Simulation summary

ordered Hf0.25Zr0.25Ti0.5O2 in Cmm2, no. 35, Ti-site vanadium (site 1 of 2), 25% V
functional: SCAN
net spin moment of the cell: 1 μB
largest spin moment on one atom: 0.971 μB

Mo5W2 (001) in C2/m, no. 12, 10.5 Å film
functional: r2SCAN+SOC
work function: 3.80 eV

Te2GeO6 (010) in P2_1/c, no. 14, 10.3 Å film
functional: SevenNet-l3i5 (machine-learned potential)
surface energy: 0.66 J/m²

MoSTe in P6_3mc, no. 186, S-site N (N_S), 25% N
functional: LDA
calculated gap between filled and empty levels: 0.000 eV

Pb5Zr3Ti2O15 in Cm, Al substituting for Pb (site 3 of 5), 1 in 5
functional: r2SCANh
calculated widest gap near the Fermi level: 1.616 eV
calculated gap between filled and empty levels: 1.496 eV
net spin moment of the cell: 1 μB
largest spin moment on one atom: 0.100 μB

CoGa2 in P4/mmm, (001) surface, 17.1 Å film
functional: PET-OMat-S (machine-learned potential)
surface energy: 0.97 J/m²

Ga2BSbAs2 (11-20) in P3m1, no. 156, 9.7 Å film
functional: r2SCAN
mean distance to the nearest neighbour: 2.273 Å
distance between the film's outermost nuclei: 8.495 Å
shortest distance between two atoms: 2.006 Å

Mg4SeTe3 in P3m1, (11-20) surface, 6.8 Å film
functional: PBE
electron affinity: 3.21 eV

TiHf2CN2 (11-20) in P3m1, no. 156, 4.7 Å film
functional: PBEsol
work function: 3.41 eV

LaYSiGeO7 in P1, no. 1
functional: r2SCAN
volume: 14.3 Å³ per atom

In2GaAsSb2 in P3m1, (11-20) surface, 9.0 Å film
functional: PBE
electron affinity: 3.93 eV

NbAlO4 (010) in Pbcn, no. 60, 5.6 Å film
functional: PBE
ionization potential: 7.44 eV

Laves phase CsBi2 in Fd-3m, Cd substituting for Bi, 1 in 16
functional: PBE
remark: doubtful: the k-mesh, or the interpolation on it, may be too coarse
substitution energy: 0.50 eV

AuNiPdSn in P3m1, (11-20) surface, 6.0 Å film
functional: PBEsol
remark: doubtful
density of states within about 0.2 eV of the Fermi level: 0.783 states/eV per atom

CrPCl in P3m1, sheet, 4 layers
functional: rev-vdW-DF2
largest spin moment on one atom: 2.357 μB

rock-salt InN in Fm-3m, (001) surface, 4.7 Å film
functional: PBEsol
mean distance to the nearest neighbour: 2.295 Å
distance between the film's outermost nuclei: 2.320 Å
shortest distance between two atoms: 2.295 Å

Pt2NiCuAl4 in C2, Pb substituting for Pt (next to 8 Al, 2 Cu, 1 Ni and 3 Pt), 1 in 8
functional: PBE
density of states within about 0.4 eV of the Fermi level: 0.332 states/eV per atom

FeCeSi in P4/nmm, no. 129
functional: PBEsol
remark: doubtful
density of states within about 0.2 eV of the Fermi level: 1.271 states/eV per atom
spin polarisation near the Fermi level: 30.60 %

SnPt, (10-10)-oriented film, about 7 Å thick
functional: optB88-vdW
work function: 4.29 eV

Pb2MoWO8 in I-4
functional: WC
hole mass (harmonic mean over directions): 1.344 m_e

ordered Al0.5Ga0.5P in P-4m2, no. 115, P-site As (As_P), 1 in 16
functional: PBEsol
substitution energy: 0.27 eV

ordered Mg0.25Cd0.5Zn0.25S in I-4, no. 82
functional: PET-OMat-S (machine-learned potential)
bulk modulus: 57 GPa

In3P2Sb (100) in Imm2, no. 44, 8.6 Å film
functional: PBE
remark: doubtful: it includes the strain energy of another functional's geometry
surface energy: 0.43 J/m²

inverse spinel SnCd2O4 in Imma, no. 74, neutral Cd self-interstitial (Cd_i), 28-atom cell, from the pure elements
functional: PBEsol
defect formation energy: 1.73 eV